Simulation summary

Crystal  Space group  Case  Method  Remark  Result
TaCoB2  Pnma  -  DFT-r2SCAN  -  calculated VBM–CBM gap 0.00 eV
ZnIn₂SnSb₄ (102)  #121  -  r²SCAN+rVV10  -  surface energy σ 0.61 J m⁻²
Ba₃Nb₄O₁₂  #123  -  DFT-r2SCAN  -  B_0 193 GPa
YZr₅N₆  #12  -  DFT-r2SCAN  -  ρ_calc 7.02 g/cm³; E_compound − E_competing phases 24 meV per atom; cohesive energy 7.04 eV/atom; N(E_F) 0.30 per eV per atom
DyZnAl  #194  -  DFT-r2SCAN  4f moments left out  net magnetization 0.00 μB per atom
Zr₃N₄  #62  -  DFT-r2SCAN  -  high-frequency dielectric constant ε_∞ (r2SCAN) 9.64
TlBi₇Ge₆O₂₄  #146  -  r²SCANh  -  net magnetization 0.00 μB per atom
Gd₃Ga₅O₁₂  #230  lithium in an interstitial position (Liᵢ)  DFT-r2SCAN  -  volume occupied by a single inserted Li atom 13.1 Å3; change in total magnetization of the cell upon insertion of one Li atom 0.03 μ_B
Ba₂CuWO₆ (213)  #139  -  DFT-r2SCAN  may be polar  surface energy σ 0.96 J m⁻²
ZnHf₆N₄  #63  -  DFT-HSE06  -  calculated VBM–CBM gap 0.00 eV
Zr₃₅Ti₃₆OsAl₃₆  #166  ISPIN = 1  DFT-r2SCAN  -  V/N 18.4 A^3/atom
CuAu-ordered Ga₀.₅Al₀.₅As (112)  -  -  DFT-r2SCAN  -  surface energy σ 0.79 J m⁻²